DFT results

gaseous InMe2I, name: iododimethylindium by B2GP-PLYP-D3(BJ)//ωB97X-D3(BJ) (remark: not checked against measurements; probably a little low, as the bonds to iodine come out too short) => anion VDE 1.77 eV
second transition state for Si–O bond cleavage in the SiO₂ cluster model Si(OH)₂F-OSiH₃ by H₃PO₄ and H₃O⁺ in aqueous solution, 3 further explicit waters, etchant at 1 mol/L, its parts already together, associative path; at this point: 2 H transfers by B3LYP-D4/C-PCM => interatomic distance r(Si-O) for the bond to the departing group 1.822 Å, imaginary frequency magnitude 742 cm⁻¹
Cu at the Σ5 (001) twist grain boundary in fcc Rh, substituting for Rh, 1.38 solute atoms per nm² by r²SCAN => min. Cu-Rh interatomic distance, d_min 2.45 Å, copper solute charge by Bader partitioning 0.21 e, normal expansion relative to the clean grain boundary -0.02 Å
the reaction SiH4* + F* → SiH3* + HF* on Si-terminated NbSi2(10-12) by r²SCAN+rVV10//rev-vdW-DF2 (remark: not checked against measurements) => reaction energy relative to isolated adsorbed species, without coadsorbate interactions 1.10 eV
the gas-phase reaction Zn(OiPr)2 → ZnH(OiPr) + Me2CO by transition-state theory on PBE0-D3(BJ) (remark: not checked against measurements) => log10 k_uni (s⁻¹) in the high-pressure limit at 200 °C -2.0, log10 k_uni (s⁻¹) in the high-pressure limit at 300 °C 0.6, log10 k_uni (s⁻¹) in the high-pressure limit at 400 °C 2.5
gaseous Zr(SH), name: (sulfanyl)zirconium by ωB97X-D3(BJ) (remark: a ground state's spin is unsure; the neutral has a lower form) => zero point energy (ZPE) 0.218 eV
SrRh₂P₂ in I4/mmm, r2SCAN-relaxed structure by r²SCAN => v_F (Fermi-surface average) 5.32 ×10⁵ m/s
Nb on Hf's site beside a vacancy of S in free-standing monolayer 1T-HfS2 by dielectric-dependent range-separated hybrid r²SCAN (remark: such values missed their lab check) => (-/0) charge transition level above the VBM 2.83 eV, (-/0) charge transition level below the CBM 0.22 eV, absolute (0/-1) transition level (vacuum level = 0) -4.66 eV
decomposition of adsorbed Ta((CH₃)₃CNH₂)(NH) to adsorbed Ta(NH) and (CH₃)₃CNH₂ on the nitrogen-terminated (10-11) surface of ε-TaN by harmonic transition-state theory on r²SCAN+rVV10//rev-vdW-DF2 (remark: the same calculation in rev-vdW-DF2 missed its lab check on barriers; the barrier may be far too high, as the path may not begin at the reactant's lowest pose) => log10 k_fwd (s⁻¹) at 200 °C -2.3, log10 k_fwd (s⁻¹) at 300 °C 0.5, log10 k_fwd (s⁻¹) at 400 °C 2.5, log10 of the reverse reaction rate per site in s⁻¹ at unit coverages and 300 °C -0.8
amorphous phase of In-Ga-Zn-O with 3:1:2 cation stoichiometry, Ga atom (bonded to 4 O; 2.89 Å from the defect) at an O vacancy (charge +2; the missing O was bonded to 1 In, 1 Ga and 2 Zn; nearest metals Zn at 2.3 Å, In at 2.7 Å, Zn at 2.7 Å, Ga at 2.9 Å and Ga at 3.3 Å) by r²SCAN (remark: not checked against measurements; a learned potential made the glass; without the cell's charged background, about 0.2 eV higher per unit of positive charge; with the core hole its sign may differ) => Ga 1s binding energy shift without final-state effects, relative to the Ga average in the defect-free film 0.12 eV, initial-state ΔBE(Ga 1s) vs. the same atom without the defect -0.09 eV
otherwise H-covered Ge(001)-2×1, with one P atom as the first atom's partner in its dimer, reaction Cl* + H* → HCl(g) (recombinative desorption) at neighbouring atoms of two dimers in one row (Ge-Cl and Ge-H), no H on P, 2.56 nm² cell by r²SCAN+rVV10 (remark: this method missed its lab check on barriers; no saddle was found) => forward activation energy 2.25 eV
Co(0001), with a full layer of H in fcc hollows, band of the up-and-down vibration of H bonded to three Co (mixed with the in-plane vibration of H bonded to three Co; 16 modes per cell), simulation cell of 0.8 nm² by PBEsol (remark: not checked against measurements) => infrared intensity I_⊥ (per cell, field perpendicular to the surface plane) 0.1 km/mol
SiO₂(101) (α-cristobalite) with a surface hydroxyl density of 4.9 nm⁻² in the form of single silanols, etch step (*NH)2(*O)SiF + H(g) → (*NH)(*O)SiHF + *NH• (H• breaking the Si-N back bond, from the Si side; NH in place of two of the site's O neighbours), cell area 1.63 nm² by ωB97M-V//r²SCAN+rVV10 with a CCSD(T) cluster correction (remark: not checked against measurements) => adsorption energy of the reactant in the initial state, negative when bound -0.01 eV
clean (110) surface of tungsten, reaction HfCl4 → HfCl3* + Cl* at a full inhibitor layer of 3-hexyne (bound by hexyne → C6H9* + ½ H2; 3.4 per nm²), less one molecule per cell,, supercell area of 1.48 nm² by rev-vdW-DF2//r²SCAN+rVV10 (remark: not checked against measurements) => ΔE, separated reactants → adsorbed products -1.74 eV
gas-phase reaction e + FeH₂(CO) → CO⁺ + FeH₂ + 2e by B2GP-PLYP-D3(BJ)//ωB97X-D3(BJ) (remark: not checked against measurements; a ground state's spin is unsure) => reaction threshold energy from thermochemistry at 0 K 14.34 eV
bare α-Al2O3(0001), C atom (bonded to 3 H and C; 3.1 Å above the adsorbate-free surface's top heavy atom) of intact adsorbed Ru(EtCp)2, coverage 0.73 per nm² by HSE06 ΔSCF on r²SCAN+rVV10 geometries (remark: not checked against measurements) => core-level C 1s binding-energy shift (relative to C bonded to 3 H and C in gaseous Ru(EtCp)2) -0.01 eV
amorphous phase of In-Ga-Zn-O with 2:1:1 cation stoichiometry, O atom (neighbours In at 2.09 Å (which has 5 O), In at 2.12 Å (4 O), In at 2.18 Å (6 O), In at 2.53 Å (6 O); 2.87 Å from the defect) at interstitial H (charge -1; as H on metal; nearest metals In at 1.7 Å, Zn at 2.3 Å, Ga at 3.0 Å, In at 3.4 Å and In at 3.4 Å) by LAK ΔSCF on r²SCAN geometries (remark: not checked against measurements; a learned potential made the glass; usually not the lowest form at this charge; without the cell's charged background, about 0.2 eV higher per unit of positive charge) => O 1s XPS binding energy shift vs. the mean over O atoms in the defect-free film -0.82 eV
amorphous phase of In-Ga-Zn-O with 5:1:6 cation stoichiometry, In atom (bonded to 6 O; 3.57 Å from the defect) at an O vacancy holding one H (charge -1; as H on metal; the missing O was bonded to 1 In and 3 Zn; nearest metals Zn at 1.6 Å, Zn at 1.8 Å, In at 2.0 Å, Zn at 2.2 Å and Zn at 3.1 Å) by r²SCAN (remark: such values missed their lab check, which had only other elements; a learned potential made the glass; it may ionize in a larger cell; metals trap two of the electrons, and in HSE06 such forms are almost never as stable as charge +1) => ¹¹⁵In NQCC (C_Q) 145 MHz, quadrupole asymmetry parameter η 0.88
amorphous indium gallium zinc oxide (In:Ga:Zn = 1:1:4 in atomic ratio) with interstitial hydrogen by HSE06 (remark: a learned potential made the glass; not checked against measurements; in r2SCAN it would probably ionise first at some sites) => standard deviation among sites of the lowest barrier to a single H jump between cations, q = -1 0.30 eV
the gas-phase dissociation SiMe2(NC4H8) → SiMe2 + NC4H8, ligand: pyrrolidino by r²SCAN-D4//ωB97X-D3(BJ) (remark: not checked against measurements) => bond dissociation energy at 0 K 2.94 eV
aqueous conversion of [Zn(NH2OH)(OH)(H2O)4]⁺ (octahedral, singlet, ligand bound by 1 amine N, protonated at O on N) to [Zn(NH2OH)(OH)(H2O)2]⁺ (tetrahedral, singlet, ligand bound by 1 amine N, protonated at O on N), balanced by liquid water; ligand, in any protonation state: hydroxylamine by ωB97M-V/SMD//B3LYP-D4 with no outer waters (remark: not checked against measurements) => ΔG°(25 °C) 4.3 kJ/mol
N(CH₃)₂ on Si-precovered (8.8 nm⁻²), Si-terminated C54-TiSi₂(111), A = 1.82 nm² by r²SCAN+rVV10//rev-vdW-DF2 (remark: the same calculation in rev-vdW-DF2 missed its lab check on clean surfaces; the surface itself rearranges; the search may have missed a lower arrangement of the layer; the clean surface's cell may differ in width) => E_ads − E_ads(clean surface), positive if weaker -0.01 eV
transition state (TS) of WCl₅(g) + Si(CH₃)(OSiH₃)₃(g) → W(CH₃)Cl₄(g) + SiCl(OSiH₃)₃(g), doublet path; second reactant: a molecular model of a methyl; surface modeled: a low-k organosilicate by ωB97X-D3(BJ) => imaginary frequency magnitude 113 cm⁻¹, Hirshfeld group charge Q of the atoms originating from the first reactant -0.15 e, net spin population (α − β) on the first reactant moiety 0.99
gaseous Ge(CF3), name: (trifluoromethyl)germanium by ωB97X-D3(BJ) => zero point energy (ZPE) 0.353 eV, harmonic wavenumber of the lowest-frequency vibration 135 cm⁻¹, highest harmonic frequency ω_max 1186 cm⁻¹
amorphous gallium-zinc oxide (5:1 Ga:Zn), O atom (bonded to 2 Ga and 1 Zn at 1.85 to 2.08 Å), quenched structure 2, no defects by r²SCAN with semicore states (remark: such values missed their lab check; a learned potential made the glass) => NQCC C_Q for ¹⁷O 5.59 MHz
amorphous indium-zinc oxide (5:1 In:Zn), O atom (bonded to 2 In and 2 Zn; 3.85 Å from the defect) at interstitial H (charge -1; as H on metal; nearest metals In at 1.9 Å, In at 2.0 Å, In at 2.2 Å, In at 3.2 Å and Zn at 3.3 Å) by LAK on r²SCAN geometries (remark: such values missed their lab check; a learned potential made the glass; usually not the lowest form at this charge; the sign means little, as η is near 1) => NQCC C_Q for ¹⁷O -2.23 MHz
gaseous PH2F⁻, doublet, anion of: fluorophosphine by ωB97X-D3(BJ) (remark: the ion is at best metastable) => centre-to-ligand P–H distance 1.420 Å, distance between P and F 2.022 Å, F–P–H interatomic angle 87 degrees, hydrogen–phosphorus–hydrogen angle 94 degrees
Ir in Fm-3m, freestanding 1.16 nm (100) film, 6-atomic-layer slab, ordered Cl adsorption on the top side at a coverage of 6.7 × 10¹⁴ atoms/cm², conduction along [011] at 300 K by PBEsol on rescaled r²SCAN geometries (remark: not checked against measurements) => ballistic conductance per unit width 17.3 G₀/nm, conductance per unit cross-section in the ballistic limit 1.17 ×10¹⁵ S/m², per-area ballistic conductance ratio (G/A)/(G/A)_bulk 0.571, electrical conductivity normalized to the bulk value for the same constant relaxation time 0.391, ballistic conductance relative to the clean film along the same crystal direction 0.672
HF adsorbed on hydroxylated MgO(111), with 13.1 bridging OH per nm², molecular adsorption, coverage 1.09 nm⁻² by RPBE-D3//r²SCAN+rVV10 (remark: not checked against measurements; at best metastable, as a reacted form is lower in r2SCAN+rVV10) => E_ad (negative values indicate attraction to the surface) -0.87 eV
zinc-blende BN, point defect Mo_B, q = +1, 2 unpaired spins by r²SCAN => Mo displacement from the ideal lattice site 0.00 Å
O dangling bond (backed by one Si) near the interface of SiO2 on Si(001), 3.8 Å into the amorphous SiO2 from interface 1, total charge 0, reaction: O-H + H′2 → O-H′ + HH′ by r²SCAN+rVV10 (remark: one path at one site in one model; the same calculation in HSE06 missed its lab check) => E(TS) w.r.t. isolated passivated site (q = 0) + gas-phase H₂ 2.70 eV, FS energy vs. lone neutral passivated center and H₂(g) -0.08 eV
interstitial H in amorphous In-Ga oxide (In:Ga = 1:1), charge -1, as a hydroxyl whose O is bonded to In at 2.17 Å, In at 2.29 Å, In at 2.31 Å, with the next O 1.8 Å from H by r²SCAN (remark: a learned potential made the glass; this method's wavenumbers just missed their lab check) => harmonic O–H stretch wavenumber 3437 cm⁻¹, O–H bond distance 0.979 Å, Bader atomic charge of H 0.59 e